First-principles data

| Crystal | Symmetry | System | Method | Remark | Result |
|---|---|---|---|---|---|
| Rb₂IrO₂F₄ | C2/m | - | hybrid DFT (HSE06) | - | atomic volume 17.3 Å3/atom |
| Y₂FeNiGe₄(010) slab | Amm2 | 4.1 Å slab | DFT (r2SCAN) | doubtful: the cells may differ in a second way, such as a distortion that only some of them made, so their differences needn't come from the stated change | surface energy 1.20 J/m² |
| La5As4S | I4/mmm | (110) surface, 12.1 Å film | r²SCAN+D4 | - | theoretical energy band gap 0.00 eV |
| TiSbSe₄ | C2/m | - | rVV10 | without LO-TO splitting | maximum zone-center phonon frequency (no LO-TO splitting) 249 cm⁻¹ |
| In₄Ga₄P₃As₅ | P3m1 | Al-on-Ga substitution (AlGa) (site 3 of 4), 1 in every 12 substituted | hybrid DFT (HSE06) | - | theoretical largest energy gap near the Fermi level 0.681 eV; theoretical gap between the highest occupied and lowest unoccupied levels 0.681 eV |
| Sn2Ge3SiN8 | Imm2 | neutral Sn vacancy, 28-atom cell | B1WC | - | theoretical gap between the highest occupied and lowest unoccupied levels 0.000 eV; total spin magnetic moment of the cell 4 Bohr magnetons; highest spin magnetic moment among all atomic sites 0.563 Bohr magnetons |
| Ti₂GeO₆(001) slab | P4₂/mnm | 13.2 Å slab | r²SCAN+D3(BJ)-ATM | - | theoretical energy band gap 1.79 eV |
| LiLa₂FeO₆ | R3̄ | Rh-on-Fe substitution (RhFe), 1 in every 4 substituted | DFT (r2SCAN) | not the ground state | energy of substitution 2.59 eV |
| CsRbLa₂O₄ | P6̄m2 | neutral O vacancy (VO) (site 1 of 2), 32-atom host supercell | DFT (r2SCAN) | - | mean outward NN displacement Δr around the defect 0.075 Å; maximum change in position of a host atom 0.113 Å |
| Mo3Al2C | P4132 | Sn substituting for Al, 1 in 16 | DFT (r2SCAN) | - | energy of substitution 1.41 eV |
| Cu₈Al₃(100) slab | C2/m | 4.0 Å slab | EAM (force field) | - | surface energy 1.60 J/m² |
| SrRuRhSi2 | I-4m2 | (100) surface, 6.2 Å film | DFT-PBEsol | - | work function 3.94 eV |
| LaPtAlSi₂(100) slab | I4mm | 8.7 Å slab | BEEF-vdW | - | work function 4.21 eV |
| AgCuAl₂S₄ | I4̄2m | In-on-Al substitution (InAl), 1 in every 8 substituted | MACE-MPA-0 (machine-learned potential) | - | energy of substitution 1.20 eV |
| Pb₃SSe₂(010) slab | P2₁/m | 8.5 Å slab | TASK | - | electron affinity χ 2.48 eV |
| FeRu₄Co₄Ni | P4/m | - | PBEsol+SOC | doubtful | net magnetization 0.84 μB/atom |
| HfRhSn | P-62c | neutral Rh vacancy (9-fold site), 36-atom cell, from the pure elements | DFT (r2SCAN) | - | E_form 2.14 eV |
| orthorhombic PtSi | - | Mg-on-Pt substitution (MgPt), 1 in every 16 substituted | hybrid DFT (HSE06) | - | energy of substitution 2.25 eV |
| RuCo₃Si₈ | Fmmm | Au-on-Co substitution (AuCo) (site 2 of 2), 1 in every 6 substituted | DFT (LDA) | - | electronic density of states near the Fermi level (within about 0.4 eV) 0.357 states/eV per atom |
| Sr₃PdP₄(010) slab | Immm | 13.6 Å slab | HISS | - | work function 3.45 eV |
| BaSr₃Po₄ | Pm3̄m | - | PBEsol+D3 | - | longitudinal acoustic velocity (polycrystalline average) 3.133 km s⁻¹; polycrystalline transverse sound velocity 1.786 km s⁻¹; Debye temperature from elastic constants 174.1 K |
| Ir₂Si | Pnma | Zn-on-Si substitution (ZnSi), 1 in every 8 substituted | PET-OMAD-S (machine-learned potential) | - | energy of substitution 1.53 eV |
| CaMnCl₄ | - | Al-on-Mn substitution (AlMn) in a sheet, 1 in every 6 substituted | DFT (r2SCAN) | - | electron affinity χ 3.41 eV |
| RbKAuP | Amm2 | - | LAK | - | theoretical largest energy gap near the Fermi level 1.276 eV; theoretical gap between the highest occupied and lowest unoccupied levels 1.276 eV |